According to r2SCAN, manganese monogermanide(10-10) (P6/mmm) has a surface energy per unit area of 1.36 J m-2.
At the r²SCAN+rVV10 level, VSCl(201) (C2/m) shows a surface energy per unit area of 0.31 J m-2.
According to r2SCAN, the (100) surface of CoBe2Si (Fm-3m) (no spin) (remark: perhaps lowered by a distortion) has a surface energy per unit area of 0.90 J m-2.
At the r2SCAN level, NbMn<sub>4</sub>P<sub>5</sub>(10-11) (P-6m2) (remark: perhaps lowered by a distortion) shows a surface energy per unit area of 1.43 J m-2.